Calculated properties

r2SCAN+rVV10 shifted to the HSE06 gap predicts that monoclinic I2 Te2 U1 (No. 12) has a refractive index at long wavelengths of 2.68, an electronic permittivity of 7.19, a refractive index at 589 nm of 2.81, a birefringence at long wavelengths of 0.360, a birefringence at 589 nm of 0.978 and an onset of direct absorption at 1 per μm of 1.59 eV.

r2SCAN shifted to the HSE06 gap gives trigonal ordered Cs₁.₅Rb₀.₅RuO₄ (No. 164) a refractive index at long wavelengths of 1.84, an electronic permittivity of 3.38, a refractive index at 589 nm of 1.90, a birefringence at long wavelengths of 0.056, a birefringence at 589 nm of 0.059 and an onset of direct absorption at 1 per μm of 2.69 eV.